DFT results

According to HSE06, the (010) surface of La2CuSi2 (C2/m) (4.2 Å film) (remark: doubtful) has a DOS near EF (about ±0.2 eV) of 0.561 states/eV per atom.